Simulation summary

According to HSE06, Ir on Al's site in α-Al2O3 (R-3c) (charge -2, spin 1, about C3 symmetry, nucleus: Al with 6 O at 1.78 to 2.00 Å, 3.63 Å from the atom with the most spin, mean of 3 alike) (remark: this charge is never the stable one; the isotropic part lacks core polarization) has a principal ²⁷Al hyperfine value (smallest in size) of 1.11 MHz, a principal ²⁷Al hyperfine value (middle in size) of 1.64 MHz and a principal ²⁷Al hyperfine value (largest in size) of 2.62 MHz. At the RPBE//rev-vdW-DF2 level, *CHCHCCHCHCHCCH + *O → *CHCHCCHCHCHCC + *OH on Rh(100) shows an activation barrier from the separately adsorbed reactants of 1.28 eV. According to LDA, perovskite-structured LaLuO3 ((110) film at +2% biaxial strain, space group Pnma) (remark: not checked against measurements) has a strain energy relative to the stress-free cell of 20.4 meV per formula unit and a mean in-plane stress (positive if tensile) of 3.0 GPa. According to PBEsol, the band of the Si-O stretch of O bonded to Hf and Si (mixed with the Hf-O stretch of O bonded to Hf and Si; one mode per cell) at the reacting site before the step O-HfBr3* + H → O-HfBr2* + HBr (earlier: HfBr4 binds at O-H and loses Br as HBr) on α-cristobalite SiO2(101) with 4.9 single silanols per nm² (1.6 nm² cell) (remark: not checked against measurements; rough, from few k-points) has an infrared intensity (per cell, summed over both in-plane directions) of 280 km/mol. According to RPBE//r²SCAN+rVV10, the etch step (*NH)2(*O)Si(OH) + HF(g) + NH3(g) → (*NH)2(*O)SiF + H2O(g) + NH3(g) (HF replacing OH, with NH3 as the proton's relay) on amorphous Si2N2O surface with 1.7 NH2/nm², 3.4 OH/nm² and 3.4 NH/nm² (at the Si that starts bonded to O at 1.62, O at 1.66, N at 1.70 and N at 1.73 Å, whose 1.62 Å bond breaks, 1.18 nm² cell) (remark: not checked against measurements; a proton is already shared or passed in the adsorbed state; one patch of a glass that a learned potential made; one site of one small amorphous model; the surface is metastable, as it has a lower form) has a co-adsorption energy of both molecules before reaction (negative if bound) of -0.97 eV. According to ωB97M-V/SMD//B3LYP-D4, H2PO4⁻-induced Si–O scission of Si(NH2)3-OSiH3 (SiON cluster model) in water (3 further explicit waters, etchant at 1 mol/L, associative path) (remark: this method missed its lab check) has an electronic energy of the product complex relative to the separated reactants of -116.5 kJ/mol. According to B3LYP-D4/C-PCM, the intermediate in the aqueous oxidation of the Si-Si bond of SiH(SiH3)2-SiH3 (a cluster model of silicon) by HO2⁻ (6 further explicit waters, etchant at 1 mol/L, multistep oxidation; at this point: with the bond whole) has a Si-Si distance (bond to the leaving group) of 2.356 Å. According to rev-vdW-DF2//r²SCAN+rVV10, PH3 adsorbed on Si(111), with one OH on each top Si atom (coverage 0.87 per nm², intact) (remark: not checked against measurements; an idealized termination) has an adsorption energy (negative if bound) of -0.30 eV. According to r²SCAN ΔSCF, a Zn atom (with a share of the trapped electrons; neighbours O at 1.95, 2.00 and 2.27 Å; nearest metal Ga at 2.35 Å; 2.57 Å from the defect) at interstitial H (charge -1; as a hydroxyl; nearest metals Zn at 2.6 Å, In at 2.7 Å, Ga at 3.4 Å, Ga at 3.5 Å and Zn at 3.6 Å) in amorphous InGaZnO4 of low density (5.24 g/cm³) (remark: not checked against measurements; a learned potential made the glass; metals trap two of the electrons, and in HSE06 such forms are almost never as stable as charge +1; includes a lasting rearrangement of the glass; without the cell's charged background, about 0.2 eV higher per unit of positive charge) has a core-level Zn 2p binding-energy shift (relative to its element's mean in the defect-free film) of 0.31 eV. At the rev-vdW-DF2//r²SCAN+rVV10 level, the reaction Ni(CH3COO)2* → Ni(CH3COO)2(g) at the added Ni atom (originally bonded to 3 Ni) on adatom on Ni(111) (1.30 nm² cell) (remark: not checked against measurements; a structure isn't fully relaxed; another spin state is close in energy) shows a desorption energy of the etch product of 2.25 eV. At the r²SCAN on r²SCAN+rVV10 geometries level, a freestanding (011)-oriented HfO2 thin film 8 cation layers thick, cut from the ferroelectric orthorhombic Pca2_1 phase (polar axis c, with 2 × (OH⁻ added on the positive face and H⁺ added on the negative face) per 37 Å² cell) (remark: not checked against measurements; includes the effect of the field from its faces' net charge; the bare film is only metastable; it may have no barrier to the lower form; only metastable) shows an energy change from the bare film (per pair of charges put on the faces, taking up H2O, negative if favorable) of -1.723 eV. According to B3LYP-D4/C-PCM, H3PO4-mediated Zn–Te bond scission in the ZnTe model cluster Zn(OH)(H2O)2-TeH in water (3 further explicit waters, etchant at 1 mol/L, a path on which the metal first binds the new group) (remark: this method missed its lab check; the metal has fewer neighbors than in many solids, so may react far more easily than its film; the metal may hold too few waters; ωB97M-V's barriers on metals are below measured ones) has a Gibbs energy rise at 25 °C (between the two points that set ωB97M-V's barrier) of 56.9 kJ/mol. At the r²SCAN+rVV10//rev-vdW-DF2 level, atomic H adsorbed on Al-terminated RuAl(100) precovered with 1.9 dmbd per nm² (1.61 nm² cell, dmbd: 2,3-dimethylbutadiene) (remark: the same calculation in rev-vdW-DF2 missed its lab check on clean surfaces; the clean surface's cell may differ in width) shows a change in adsorption energy from the clean surface (positive if weaker) of -0.34 eV. According to LC-ωPBE-D3(BJ)/SMD//B3LYP-D4, the Si-O bond-breaking step in wet etching of SiO2 (modeled by the Si(OH)2F-OSiH3 cluster) by liquid water (1 further explicit water, in pure water, associative path) (remark: this method missed its lab check) has a Gibbs energy barrier at 25 °C (largest rise from the reactants or any minimum reached first) of 80.1 kJ/mol and a log10 of the Eyring rate per bond in s⁻¹ (25 °C, in pure water) of -1.2. At the LDA level, a (001) superlattice of rock-salt MgO and ZnO (3 and 1 cation planes in turn, stress-free, space group P4/mmm, pseudocubic axes a ≤ b) (remark: the same calculation in PBEsol on the r2SCAN+rVV10 structure missed its lab check) shows an optical permittivity along a of 3.61, an optical permittivity along b of 3.61 and an optical permittivity along c of 3.51. At the ωB97M-V//ωB97X-D3(BJ) level, the gas-phase dissociative electron attachment e⁻ + Si(OMe)3(acac) → Si(OMe)3⁻ + acac (acac: acetylacetonato) (remark: not checked against measurements) shows a thermochemical threshold energy at 0 K of 2.96 eV.